Calculated properties

| compound | system | theory | remark | relaxation volume of the defect with charge 0 [Å³] | dE_f/dε for biaxial strain in the (001) plane, tension positive, q = 0 [meV/%] | formation energy change per unit tensile strain under [100] uniaxial stress, defect charge 0 [meV/%] |
|---|---|---|---|---|---|---|
| 4H-carborundum | Cu_Si, lowest formation energy configuration for each q | r²SCAN | not checked against measurements | 3.1 | -79 | -32 |